r2SCAN+rVV10 on rescaled rev-vdW-DF2 geometries predicts that indium replacing one silicon atom in the outermost layer of the (0001) surface of Ti5Si3 terminated by silicon and titanium (In relaxes off the site) (remark: the same calculation in rev-vdW-DF2 missed its lab check on pure metals; the slab may have a lower magnetic state; reference state: run without spin, though it may be magnetic) has an E_seg (vs. equivalent site 5.1 Å deep, negative when this site is preferred) of -1.05 eV.